Simulation summary

| crystal | case | theory | remark | absolute IR intensity A per cell (E ∥ surface, both directions summed) [km/mol] |
|---|---|---|---|---|
| OH-terminated α-cristobalite SiO$_{2}$(101) with 4.9 single Si-OH groups per nm² | band of the O-H stretch of OH bonded to Hf and Si (one mode per cell) at the reacting site before the step Hf-O-H* + Ti(OMe)4 → Hf-O-Ti(OMe)3* + MeOH (earlier: HfCl4 binds at O-H and loses Cl as HCl, then H2O replaces the grafted group's Cl with OH, releasing HCl (three times)), 1.6 nm² cell | PBEsol | not checked against measurements; rough, from few k-points | 170 |